Calculated properties

We ran HISS+SOC on the (100) SrPd₂Sb surface (No. 62) (7.8 Å thick film) and found that its work function is 4.2 eV.